Calculated properties

| Compound | Case | Functional | Remark | Result |
|---|---|---|---|---|
| clean RuAl(110) slab | Cl atom (bonded to S, and to Ru of the surface) of intact adsorbed SOCl2, coverage 1.00 per nm² | RPBE ΔSCF on r²SCAN+rVV10 geometries | its lab check passed, but had no case like this; partly dissociated, with a bond stretched by over 18%; at best metastable, as a reacted form is lower | core-level Cl 2p3/2 binding energy (from the Fermi level, calibrated to one measured line) 198.07 eV |
| clean α-Al2O3(0001) surface | Cl atom (bonded to Al of the surface) of reacted BCl3 (split into BCl2 (on Al and O) and Cl (on Al)), coverage 0.73 per nm² | PBEsol ΔSCF on r²SCAN+rVV10 geometries | its lab check passed, but had no case like this; other products may be lower | core-level Cl 2p3/2 binding energy (from the vacuum level of the adsorbate-free surface, calibrated to one measured line) 203.34 eV |
| β-Si3N4 (0001) facet functionalized with NH2 at 6.0/nm² and NH at 6.0/nm² | Cl atom (in Cl4H2NSi2; bonded to Si; Cl-Si 2.05 Å; one of 3 alike) of the adsorbed product of the step N-Si(SiCl3)Cl2* + NH3 → N-Si(SiCl3)Cl(NH2)* + HCl (earlier: Si2Cl6 binds at N-H and loses Cl as HCl; SiCl3 = trichlorosilyl), coverage 0.67 per nm² | HSE06 ΔSCF on r²SCAN+rVV10 geometries | its lab check passed, but had no case like this; the product may have lower forms | core-level Cl 2p3/2 binding energy (from the vacuum level of the adsorbate-free surface, calibrated to one measured line) 204.31 eV |
| α-cristobalite SiO2(101) with 2.4 OSiMe3 and 2.4 OH per nm² | Cl atom (bonded to Al; one of 3 alike) of intact adsorbed AlCl3, coverage 0.61 per nm² | PBEsol ΔSCF on r²SCAN+rVV10 geometries | its lab check passed, but had no case like this; one of several forms of this termination | core-level Cl 2p3/2 binding energy (from the vacuum level of the adsorbate-free surface, calibrated to one measured line) 204.14 eV |
| pristine copper (111) substrate | Cl atom (in ClZn; bonded to Zn) of reacted ZnCl2 (split into ClZn (on Cu) and Cl (on Cu)), coverage 1.14 per nm² | r²SCAN ΔSCF on r²SCAN+rVV10 geometries | its lab check passed, but had no case like this; other products may be lower; a charge-transfer final state, so the main line may lie higher | core-level Cl 2p3/2 binding energy (from the Fermi level, calibrated to one measured line) 197.68 eV |
| pristine aluminum (111) substrate | Cl atom (in Cl3Si; bonded to Si, and to Al of the surface) of reacted SiCl4 (split into Cl3Si (on Al) and Cl (on Al)), coverage 0.91 per nm² | PBEsol ΔSCF on r²SCAN+rVV10 geometries | its lab check passed, but had no case like this; other products may be lower | core-level Cl 2p3/2 binding energy (from the Fermi level, calibrated to one measured line) 199.41 eV |
| (0001) face of AlN with three quarters of its outermost aluminum atoms bound to NH2 and the remainder to NH3 | Cl atom (bonded to Al; accepting an H bond from N) of intact adsorbed AlMe2Cl, coverage 1.00 per nm² | r²SCAN ΔSCF on r²SCAN+rVV10 geometries | its lab check passed, but had no case like this; the slab has an unscreened polarization field; the slab's own field lowers the top's lines by roughly 0.55 eV against the substrate's | core-level Cl 2p3/2 binding energy (from the vacuum level of the adsorbate-free surface, calibrated to one measured line) 202.45 eV |
| pristine ruthenium (0001) substrate | Cl atom (bonded to Si, and to Ru of the surface; one of 3 alike) of intact adsorbed SiHCl3, coverage 0.99 per nm² | RPBE ΔSCF on r²SCAN+rVV10 geometries | its lab check passed, but had no case like this; at best metastable, as a reacted form is lower | core-level Cl 2p3/2 binding energy (from the Fermi level, calibrated to one measured line) 200.65 eV |
| bare Mo(110) | Cl atom (in Cl3Mo; bonded to Mo, and to Mo of the surface) of the adsorbed product of the step MoCl4* → MoCl3* + Cl* (earlier: MoCl5 dissociates at its bond to Cl), coverage 0.89 per nm² | RPBE ΔSCF on r²SCAN+rVV10 geometries | its lab check passed, but had no case like this; the product may have lower forms | core-level Cl 2p3/2 binding energy (from the Fermi level, calibrated to one measured line) 198.65 eV |
| GaAs(110) fully covered with Ga-OH and As-H groups (one OH per top Ga, one H per top As) | Cl atom (in ClMoO2; bonded to Mo) of the adsorbed product of the step O-H* + MoO2Cl2 → O-MoO2Cl* + HCl, coverage 0.74 per nm² | HSE06 ΔSCF on r²SCAN+rVV10 geometries | its lab check passed, but had no case like this; the surface is metastable, as it has a lower form; the product may have lower forms; less sure, as electrons probably drifted into a level that the hole pulls down | core-level Cl 2p3/2 binding energy (from the vacuum level of the adsorbate-free surface, calibrated to one measured line) 204.63 eV |
| bare Rh(111) | Cl atom (bonded to Ti, and to Rh of the surface; one of 2 alike) of intact adsorbed TiCl4, coverage 1.01 per nm² | PBEsol ΔSCF on r²SCAN+rVV10 geometries | its lab check passed, but had no case like this | core-level Cl 2p3/2 binding energy (from the Fermi level, calibrated to one measured line) 198.41 eV |
| bare NiSi(010), in the setting Pnma, whose b is the shortest axis | Cl atom (bonded to Si of the surface; one of 2 alike) of reacted TaCl5 (split into Cl3Ta (on Ni and Si) and 2 × Cl (on Si)), coverage 0.89 per nm² | RPBE ΔSCF on r²SCAN+rVV10 geometries | its lab check passed, but had no case like this; the thin slab distorts; the surface is metastable, as it has a lower form; other products may be lower | core-level Cl 2p3/2 binding energy (from the Fermi level, calibrated to one measured line) 198.61 eV |